Simulation summary

A neutral Pb vacancy (site 1 of 2) in CsTlPb2F6 (R3) (30-atom cell, from the pure elements) was studied in PET-MAD-S 1.6 (machine-learned potential), where its formation energy equals 4.6 eV.